Computed values

SiH$_4$(ads) on NbSi$_2$(10-12) (Si-term., 7.8 CH$_3$/nm² preadsorbed), 1.53 nm² surface supercell | RPBE//rev-vdW-DF2 (remark: the same calculation in rev-vdW-DF2 missed its lab check on clean surfaces; the surface itself rearranges; the layer rearranges into a higher form than its reference, and a lower one may exist; an adsorbed state may be short-lived; may include a further rebuilding of the surface) | change in adsorption energy relative to the clean surface (positive = weaker binding): 0.84 eV
HCOOH* → CHOH* + O* on Mo(110) precovered with 2.9 (CH$_3$)$_3$CN/nm², 1.75 nm² surface supercell | RPBE//rev-vdW-DF2 (remark: the reactant is unbound in this method, so this means little) | E$_a$ from the adsorbed reactant: 0.35 eV
diamond cubic Si [Fd-3m], Zn on Si's site next to interstitial Cr, net spin 4 μB at charge 0 and 5 μB at charge -1 | DD-r2SCAN | ΔQ in the one-dimensional configuration coordinate diagram (0/-1): 1.28 amu^½ Å | maximum atomic displacement between charge states 0 and -1: 0.08 angstrom
zinc-blende boron nitride, N-site Br | DD-RSH-CAM | (2+/1+) thermodynamic transition level above the valence band edge: 5.09 eV | (2+/1+) thermodynamic transition level below the conduction band edge: 1.45 eV | (1+/0) thermodynamic transition level above the valence band edge: 5.54 eV | (1+/0) thermodynamic transition level below the conduction band edge: 1.00 eV